* orthorhombic HfSiZrTiO8 (Pmm2, orthorhombic): DFT (PBE) (remark: doubtful: the cell and its end members may not have kept one structure) energy of mixing from Hf2ZrTiO8 and Si2ZrTiO8 in the Pmm2 structure 48.73 meV/atom